First-principles data

formula, space group, case, theory, remark, result
(2 1 1) cubic Ir1 Mo3 surface, Pm-3n, -, GGA-PBEsol, -, work function φ 4.58 eV
Cs2ZrGe3O9, P63/m, neutral O vacancy, r²SCAN, -, vacancy-induced change in total magnetic moment 0.00 Bohr magnetons
tetragonal Ni1 Pm1 Si3, I4mm, -, r²SCAN, -, formation energy -0.64 eV atom⁻¹
(1 1 0) tetragonal Al2 Cr3 Mn1 surface, P4mm, -, r²SCAN, -, r2SCAN molecular adsorption energy of N2 -0.42 eV
Hf4N3, R-3m, (0001) surface, r²SCAN, -, surface energy σ 2.09 J/m²
triclinic Bi3 Mn1 Nb12 O36, P1, -, HSEsol, the magnetic order is undecided, maximum magnetic moment on an individual atom 3.29 Bohr magnetons; net magnetization 0.07 T
ScTi9N9, P-1, anion: N, r²SCAN, -, ΔE_hydrolysis (to NH3) -2.37 eV per H₂O
tetragonal Ir2 Ni3, I4/mmm, -, r²SCAN, -, maximum magnetic moment on an individual atom 0.70 Bohr magnetons; net magnetization 0.26 T; absolute spin polarisation at the Fermi level 31 %
Pd5GaAl2, I4/mmm, (116) surface, r²SCAN, -, work function φ 4.71 eV
cubic C1 Fe6 Zn2, Fm-3m, -, r²SCAN, -, volume 11.5 Å³ per atom
monoclinic In1 O9 V3, C2/c, -, DD-r2SCANH with spin-orbit coupling, -, computed E_gap 5.73 eV
orthorhombic N1 Ti4, Cmmm, -, r²SCAN, -, magnetization M 0.00 μ_B/atom
monoclinic As1 Se2, C2/m, -, HSE06, -, computed E_gap 1.08 eV
Bi2NiO6, P321, -, r2SCAN+rVV10, with most of the surface rearranged, average surface energy γ_avg of the Wulff particle 1.04 J/m²; flatness of the Wulff construction 1; elongation of the equilibrium crystal shape 1.025; Wulff shape sphericity Ψ 0.95; formation energy at a particle size of 5 nm -0.963 eV atom⁻¹
orthorhombic B2 Fe1, Pnma, -, r2SCAN+rVV10, -, formation energy -0.16 eV atom⁻¹
(0001) hexagonal C3 Hf4 Sn1 surface, P63/mmc, -, r2SCAN+rVV10, -, surface energy σ 2.21 J/m²